{"formula": "rock-salt CdS", "sg": "Fm-3m, #225", "case": "NaCl-type starting structure", "xc": "PBE+D3(BJ)", "ΔE relative to the ZB phase [meV atom⁻¹]": 48.27}